| Formula | Case | Functional | Remark | ²H quadrupole coupling constant C_Q [MHz] | ηQ |
|---|---|---|---|---|---|
| amorphous oxide with a metal composition of In:Ga:Zn = 1:1:4 | H atom (neighbours Ga at 1.74 Å (which has 4 O), Zn at 1.77 Å (3 O); nearest O at 2.52 and 2.77 Å) at an O vacancy holding one H (charge +1; as H on metal; the missing O was bonded to 1 In, 1 Ga and 2 Zn; nearest metals Ga at 1.9 Å, Zn at 2.0 Å, In at 2.5 Å, Zn at 2.6 Å and Zn at 3.3 Å) | LAK on r2SCAN geometries | such values missed their lab check, which had only other elements; a learned potential made the glass | 0.046 | 0.67 |
| a-InGaZnO4 at a low density of 5.53 g/cm³ | H atom (of a hydroxyl; nearest O at 0.964 and 2.50 Å; its O has In at 2.15 Å (which has 6 O), In at 2.19 Å (6 O), In at 2.48 Å (6 O)) at interstitial H (charge +1; as a hydroxyl; nearest metals In at 2.6 Å, Zn at 2.7 Å, In at 2.8 Å, Ga at 3.0 Å and In at 3.1 Å) | HSE06 on r2SCAN geometries | such values missed their lab check, which had only other elements; a learned potential made the glass | 0.310 | 0.03 |
| amorphous oxide with a metal composition of In:Ga:Zn = 1:3:2 | H atom (neighbours Ga at 1.58 Å (which has 3 O); nearest O at 2.57 and 2.67 Å) at an O vacancy holding one H (charge -1; as H on metal; the missing O was bonded to 2 In and 1 Ga; nearest metals In at 1.4 Å, In at 1.8 Å, Ga at 2.3 Å, Zn at 3.4 Å and Zn at 3.4 Å) | LAK on r2SCAN geometries | such values missed their lab check, which had only other elements; a learned potential made the glass; metals trap two of the electrons, and in HSE06 such forms are almost never as stable as charge +1 | 0.074 | 0.05 |
| amorphous oxide with a metal composition of In:Ga:Zn = 2:1:1 | H atom (neighbours Ga at 1.90 Å (which has 4 O), In at 2.01 Å (6 O); nearest O at 2.42 and 2.50 Å) at interstitial H (charge -1; as H on metal; nearest metals Ga at 1.9 Å, In at 2.0 Å, Zn at 2.5 Å, In at 3.0 Å and In at 3.1 Å) | r²SCAN | such values missed their lab check, which had only other elements; a learned potential made the glass; usually not the lowest form at this charge | 0.031 | 0.69 |
| amorphous gallium-zinc oxide (1:5 Ga:Zn) | H atom (of a hydroxyl; nearest O at 0.967 and 2.48 Å; its O has Zn at 1.94 Å (which has 4 O), Zn at 2.08 Å (4 O), Zn at 2.12 Å (4 O)) at interstitial H (charge +1; as a hydroxyl; nearest metals Zn at 2.4 Å, Zn at 2.6 Å, Zn at 2.6 Å, Zn at 2.6 Å and Zn at 2.7 Å) | HSE06 on r2SCAN geometries | such values missed their lab check, which had only other elements; a learned potential made the glass | 0.299 | 0.04 |
| amorphous Ga-Zn oxide (Ga:Zn = 5:1) | H atom (neighbours Ga at 1.61 Å (which has 4 O), Ga at 1.98 Å (4 O); nearest O at 2.44 and 2.60 Å) at an O vacancy holding one H (charge +1; as H on metal; the missing O was bonded to 3 Ga; nearest metals Ga at 1.8 Å, Ga at 2.2 Å, Ga at 2.4 Å, Ga at 3.3 Å and Ga at 3.5 Å) | HSE06 on r2SCAN geometries | such values missed their lab check, which had only other elements; a learned potential made the glass | 0.061 | 0.40 |
| amorphous oxide with a metal composition of In:Ga:Zn = 1:1:2 | H atom (neighbours Ga at 1.72 Å (which has 4 O), In at 1.88 Å (5 O); nearest O at 2.46 and 2.47 Å) at interstitial H (charge -1; as H on metal; nearest metals Ga at 1.7 Å, In at 1.9 Å, Zn at 2.7 Å, In at 3.1 Å and Zn at 3.2 Å) | HSE06 on r2SCAN geometries | such values missed their lab check, which had only other elements; a learned potential made the glass; usually not the lowest form at this charge | 0.080 | 0.14 |
| amorphous indium-zinc oxide (1:5 In:Zn) | H atom (of a hydroxyl; nearest O at 1.017 and 1.58 Å; its O has Zn at 2.04 Å (which has 5 O), In at 2.14 Å (5 O), Zn at 2.14 Å (4 O)) at interstitial H (charge -1; as a hydroxyl; nearest metals Zn at 2.3 Å, Zn at 2.3 Å, In at 2.5 Å, Zn at 2.6 Å and Zn at 2.6 Å) | r²SCAN | such values missed their lab check, which had only other elements; a learned potential made the glass; it may ionize in a larger cell; metals trap two of the electrons, and in HSE06 such forms are almost never as stable as charge +1; includes a lasting rearrangement of the glass | 0.154 | 0.09 |
| amorphous oxide with a metal composition of In:Ga:Zn = 2:2:1 | H atom (of a hydroxyl; nearest O at 0.963 and 2.36 Å; its O has In at 2.14 Å (which has 6 O), In at 2.15 Å (5 O)) at interstitial H (charge -1; as a hydroxyl; nearest metals In at 2.6 Å, In at 2.6 Å, In at 2.8 Å, Zn at 3.1 Å and In at 3.2 Å) | LAK on r2SCAN geometries | such values missed their lab check, which had only other elements; a learned potential made the glass; metals trap two of the electrons, and in HSE06 such forms are almost never as stable as charge +1; includes a lasting rearrangement of the glass | 0.311 | 0.03 |